Calculated properties

According to r²SCAN + SOC, Cu2MnAl Heusler alloy in Fm-3m has a spin magnetisation of 0.85 T. As measured, Cu2MnAl (Fm-3m) has a saturation magnetisation of 0.912 T (low temperature, T to 0 K). At the r2SCAN meta-GGA level, tetragonal LaMg11 in I4_1/amd shows a formation energy of -0.05 eV per atom. At the r²SCAN+rVV10 level, BiSe2 in C2/m shows a bulk modulus of 47 GPa. According to HSE06 hybrid DFT, triclinic C18H19NO in P-1 has a calculated band gap of 4.09 eV. At the r2SCAN meta-GGA level, tetragonal CoPd3Pt4 in I4/mmm shows a formation energy of -0.08 eV per atom. At the r2SCAN meta-GGA level, trigonal AcMgReO6 in P312 shows an electron density of states mass of 1.3 m_e, an effective density of conduction states at 300 K of 3.5e+19 per cm³, a distance to the next conduction band of 0.40 eV, a hole mass of 3.1 m_e, a hole density of states mass of 8.4 m_e and an effective density of valence states at 300 K of 6.1e+20 per cm³. At the r2SCAN meta-GGA level, monoclinic TlCuGaF6 in C2 shows a magnetisation of 0.080 T. At the r²SCAN+U+rVV10 level, tetragonal AgFeBr4 in P-42c shows a mean Bader basin volume (Ag) of 24.0 Å³, a mean Bader basin volume (Fe) of 12.6 Å³ and a mean Bader basin volume (Br) of 37.9 Å³. At the r2SCAN meta-GGA level, Y2Cu4GeSi3 in P-4m2 shows a wavelength (dip in reflectance) of 650 nm and a reflectance (dip in reflectance) of 47 %. At the r2SCAN meta-GGA level, trigonal KAg3Mn(CN)6 in P312 shows a bulk modulus of 27 GPa. At the r2SCAN meta-GGA level, cubic MgZrFe4 in F-43m shows a wavelength (dip in reflectance) of 440 nm and a reflectance (dip in reflectance) of 47 %. According to r2SCAN meta-GGA, orthorhombic TiZnAl in Imma has an elastic constant (C44) of 84.2 GPa, an elastic constant (C55) of 85.3 GPa and an elastic constant (C66) of 97.0 GPa. At the r²SCAN+rVV10 level, hexagonal Ac2Ni2I in P-6m2 shows a plasma frequency of 2.50 eV, a rms Fermi velocity of 2.93 ×10⁵ m/s, a resistivity times mean free path of 24.3 ×10⁻¹⁶ Ω m², a lowest plasma frequency of 1.40 eV, a highest plasma frequency of 2.90 eV and a resistivity times mean free path along best axis of 18.7 ×10⁻¹⁶ Ω m². According to r2SCAN meta-GGA, monoclinic HfAuSi in C2/m has a formation energy of -0.60 eV per atom. At the r²SCAN+rVV10 level, triclinic C6H8AgBF4N4 in P-1 shows an electron effective mass of 2.40 electron masses. According to r2SCAN meta-GGA, Mg3Zr5 in Pmm2 has a volume of 23.0 Å³ per atom.